Calculated properties

- Ga₂S₃ monolayer in the α-In₂Se₃ structural family, in a form with sixfold metals and the middle anion moved along a lattice vector, on its own relaxed lattice: LDA (remark: not checked against measurements) relative energy with respect to the polar structure 118.28 meV per 5-atom cell
- In₂S₃ monolayer in the α-In₂Se₃ structural family, at -2% biaxial strain, in a form with sixfold metals and the middle anion moved towards a lower metal, on the polar form's lattice: PBEsol (remark: not checked against measurements) relative energy with respect to the polar structure -84.27 meV per 5-atom cell
- α-In₂Se₃ monolayer, at +2% biaxial strain, in a form that is polar, but stacked as AbBaC, on the polar form's lattice: PBEsol (remark: not checked against measurements) relative energy with respect to the polar structure 6.12 meV per 5-atom cell
- Ga₂Se₃ monolayer in the α-In₂Se₃ structural family, in a form with sixfold metals and the middle anion moved along a lattice vector, on the polar form's lattice: PBEsol (remark: not checked against measurements) relative energy with respect to the polar structure 80.33 meV per 5-atom cell